First-principles data

Compound & Case & Method & Remark & Result \\
\hline
amorphous In-Ga oxide (In:Ga = 1:5) & O atom (bonded to 3 Ga; 3.48 Å from the defect) (the higher in shift of 2 such) at an O vacancy (charge +2; the missing O was bonded to 3 Ga; nearest metals Ga at 2.2 Å, Ga at 2.6 Å, Ga at 2.9 Å, Ga at 3.1 Å and Ga at 3.1 Å) & r2SCAN & not checked against measurements; a learned potential made the glass; without the cell's charged background, about 0.2 eV higher per unit of positive charge; with the core hole its sign may differ & initial-state O 1s binding-energy shift (relative to its element's mean in the defect-free film) 0.64 eV; initial-state O 1s binding-energy shift (relative to the same atom without the defect) 0.01 eV \\
amorphous In-Ga-Zn oxide (In:Ga:Zn = 3:1:1) & O atom (bonded to 3 In and 1 Zn; 3.78 Å from the defect) at interstitial H (charge -1; as H on metal; nearest metals Zn at 1.6 Å, In at 1.9 Å, In at 2.3 Å, Zn at 3.0 Å and Zn at 3.5 Å) & LAK on r2SCAN geometries & such values missed their lab check; a learned potential made the glass; usually not the lowest form at this charge & quadrupole coupling C_Q of ¹⁷O -1.56 MHz \\